DFT results

Compound; Space group; System; Theory; Remark; Result
CH3CH2CH2N(CH3)CH3(ads) → CH3CHCH2N(CH3)CH3(ads) + H(ads) on Al-terminated θ-phase CuAl2(001); -; -; rev-vdW-DF2; not checked against measurements; energy change of the surface reaction, each species adsorbed on its own 0.01 eV
wurtzite aluminum nitride; -; Zn atom occupying an Al lattice site (Zn_{Al}), charge -1, atom: N with 3 Al at 1.84 to 1.85 Å and 1 Zn at 2.02 Å, 2.0 Å from the defect; HSE06 ΔSCF on r2SCAN geometries; such values missed their lab check; N 1s BE shift vs. pristine crystal -1.06 eV
ruthenium monosilicide (RuSi); Pm-3m; Si excess of 0.2 at.%; r2SCAN + dilute-defect thermodynamics; "this method missed its lab check on diffusion in compounds; a lower path may exist"; "apparent activation energy for interstitial-mediated diffusion at 300 °C, Ru interstitial, formation plus migration 9.40 eV; apparent activation energy for interstitial-mediated diffusion at 300 °C, Si interstitial, formation plus migration 6.12 eV"
bare TiC(100); -; etch step NF3(g) → F (on 1 Ti) + NF2 (on 1 Ti) (NF3 breaking its N-F bond), 1.21 nm² cell; rev-vdW-DF2//r2SCAN+rVV10; "not checked against measurements; the path was followed in a higher electronic state"; ΔE_rxn (separated reactants → product) -1.93 eV